{"compound": "RhCuAl₂", "space_group": "No. 10", "method": "PBEsol", "density [g/cm³]": 6.784, "mean distance to the nearest neighbour [Å]": 2.571, "lattice constant a [Å]": 4.273, "lattice constant b [Å]": 2.861, "lattice constant c [Å]": 4.705, "β of the conventional cell [°]": 110.3}
{"compound": "PbSe", "space_group": "P63/mmc", "method": "r2SCAN", "density [g/cm³]": 6.595, "mean distance to the nearest neighbour [Å]": 2.988, "lattice constant a [Å]": 5.176, "lattice constant c [Å]": 6.212, "mean distance from the Pb site to its 4 nearest neighbours [Å]": 3.018, "experiment": "PbSe (rock salt, Fm-3m): density 8.26 g/cm³"}
{"compound": "LaRe₃Si₂", "space_group": "No. 191", "method": "PBEsol", "density [g/cm³]": 12.25, "mean distance to the nearest neighbour [Å]": 2.644, "lattice constant a [Å]": 5.415, "lattice constant c [Å]": 4.023, "mean distance from the Re site to its 4 nearest neighbours [Å]": 2.548}
{"compound": "Hf₅C₂N₃", "space_group": "No. 166", "method": "PBE", "density [g/cm³]": 13.17, "mean distance to the nearest neighbour [Å]": 2.280, "lattice constant a [Å]": 3.248, "mean distance from the Hf site to its 6 nearest neighbours [Å]": 2.295}
{"compound": "rhombohedral LaGaO3", "space_group": "R-3c", "method": "PBEsol", "density [g/cm³]": 7.282, "mean distance to the nearest neighbour [Å]": 2.060, "lattice constant a [Å]": 5.526, "lattice constant c [Å]": 13.28, "shortest distance from Ga to another atom [Å]": 1.975, "experiment": "a = 5.579, c = 13.54 Å (high-temperature, LaAlO3 type, high-temperature phase, hexagonal axes); LaGaO3 (perovskite, Pnma): density 7.208 g/cm³ (from unit-cell volume)"}
{"compound": "L12 PdCu₃", "space_group": "No. 221", "system": "relaxed from Pm-3m", "method": "PBE", "density [g/cm³]": 9.564, "mean distance to the nearest neighbour [Å]": 2.632, "lattice constant a [Å]": 3.722, "shortest distance from Pd to another atom [Å]": 2.632, "experiment": "a = 3.662 Å (α', ordered Cu3Au type)"}
{"compound": "K2Hg3Sn2S8", "space_group": "C2", "method": "PBEsol", "density [g/cm³]": 4.729, "mean distance to the nearest neighbour [Å]": 2.492, "lattice constant a [Å]": 9.869, "lattice constant b [Å]": 8.506, "lattice constant c [Å]": 9.840, "β of the conventional cell [°]": 93.50, "experiment": "K2Hg3Sn2S8 (α, orthorhombic, Aea2): density 4.816 g/cm³ (X-ray density)"}
{"compound": "RbKCd₂F₆", "space_group": "No. 225", "method": "PBE", "density [g/cm³]": 4.270, "mean distance to the nearest neighbour [Å]": 2.427, "lattice constant a [Å]": 8.966, "mean distance from the Cd site to its 6 nearest neighbours [Å]": 2.242}
{"compound": "Cu₂NBr", "space_group": "No. 156", "method": "PBE", "density [g/cm³]": 5.500, "mean distance to the nearest neighbour [Å]": 2.055, "lattice constant a [Å]": 3.361, "lattice constant c [Å]": 6.819, "mean distance from the Cu site to its first shell of neighbours [Å]": 1.932}
{"compound": "YCdSn₂", "space_group": "No. 38", "method": "PBEsol", "density [g/cm³]": 7.011, "mean distance to the nearest neighbour [Å]": 3.017, "lattice constant a [Å]": 4.263, "lattice constant b [Å]": 4.415, "lattice constant c [Å]": 11.04, "mean distance from the Y site to its 9 nearest neighbours [Å]": 3.202}
{"compound": "double perovskite Ba₂FeWO₆", "space_group": "No. 225", "system": "(001)-plane biaxial strain: +1%", "method": "PBEsol", "density [g/cm³]": 7.620, "mean distance to the nearest neighbour [Å]": 2.141, "shortest distance from O to its first shell of neighbours [Å]": 1.942, "longest distance from O to its first shell of neighbours [Å]": 2.126, "strain normal to the (001) plane [%]": -0.988}
{"compound": "YAl₃B₂N₆", "space_group": "No. 156", "method": "PBE", "density [g/cm³]": 3.757, "mean distance to the nearest neighbour [Å]": 1.769, "lattice constant a [Å]": 3.039, "lattice constant c [Å]": 15.22, "mean distance from the Y site to its 4 nearest neighbours [Å]": 2.155}
{"compound": "Hf₂RhGa", "space_group": "No. 47", "method": "PBEsol", "density [g/cm³]": 12.77, "mean distance to the nearest neighbour [Å]": 2.830, "lattice constant a [Å]": 3.095, "lattice constant b [Å]": 3.643, "lattice constant c [Å]": 6.107, "mean distance from the Hf site to its 12 nearest neighbours [Å]": 2.916}
{"compound": "LaFe₄P₁₂", "space_group": "No. 204", "system": "(001)-plane biaxial strain: -0.5%", "method": "PBEsol", "density [g/cm³]": 5.292, "mean distance to the nearest neighbour [Å]": 2.260, "shortest distance from Fe to its first shell of neighbours [Å]": 2.214, "longest distance from Fe to its first shell of neighbours [Å]": 2.222, "strain normal to the (001) plane [%]": 0.233, "experiment": "unstrained LaFe4P12 (Im-3): density 5.08 g/cm³ (X-ray density, X-ray diffraction)"}
{"compound": "Ge3Ga2S6", "space_group": "R3m", "method": "rev-vdW-DF2", "density [g/cm³]": 4.112, "mean distance to the nearest neighbour [Å]": 2.452, "lattice constant a [Å]": 3.600, "lattice constant c [Å]": 59.33, "mean distance from the S site to its first shell of neighbours [Å]": 2.494}
{"compound": "Al7P6As", "space_group": "R3m", "method": "PBEsol", "density [g/cm³]": 2.568, "mean distance to the nearest neighbour [Å]": 2.372, "lattice constant a [Å]": 3.888, "lattice constant c [Å]": 66.65, "mean distance from the Al site to its 4 nearest neighbours [Å]": 2.381}